Calculated properties

| crystal | space group | method | formation energy per atom [eV atom⁻¹] |
|---|---|---|---|
| C15b MgCu4Sn | - | r2SCAN meta-GGA | -0.12 |
| NaAcO2 | R-3m, rhombohedral | r2SCAN meta-GGA | -2.73 |
| MnRh2Se4 | Fd-3m, cubic | r2SCAN meta-GGA | -0.64 |
| BaSmRu | Pbcm, orthorhombic | DFT (PBEsol) | 0.04 |
| CeGaI | P-3m1, trigonal | r2SCAN+rVV10 | -1.21 |
| RbTlI2 | I4_1/amd, tetragonal | r2SCAN meta-GGA | -1.24 |
| HB3O5 | P2_1, monoclinic | r2SCAN meta-GGA | -2.23 |
| LaFeNiGe2 | I-4m2, tetragonal | r2SCAN meta-GGA | -0.57 |